Calculated properties

crystal, system, functional, remark, result
H/Si(001)-(2×1) with ε∥ = −1.5%, "reaction Ge2H6(g) + H* → GeH3* + GeH4(g) (exchange with a surface group; the molecule's Ge atom gives one of its own H atoms to the leaving group, and takes the surface's) at a surface Si atom, surface cell area 2.29 nm²", r2SCAN+rVV10, not checked against measurements, "activation barrier (from the adsorbed state) 1.75 eV; transition-state energy (relative to the separated reactants) 1.43 eV; reverse barrier (from the adsorbed products) 1.72 eV; overall barrier (largest rise from any state to a later one, desorption included) 1.75 eV"
α-cristobalite SiO₂(101) surface with a single-silanol density of 4.9 nm⁻², "reaction O-H* + SiMe3(NMe2) + H2O → O-SiMe3* + HNMe2 + H2O (first ligand exchange), surface cell area 1.63 nm²", HSE06-D3(BJ)//r2SCAN+rVV10, r2SCAN+rVV10 missed its lab check on barriers; a lower path may exist, "activation barrier (from an intermediate) 0.62 eV; transition-state energy (relative to the separated reactants) -1.09 eV; reverse barrier (from the adsorbed products) 0.99 eV; overall barrier (largest rise from any state to a later one, desorption included) 1.01 eV"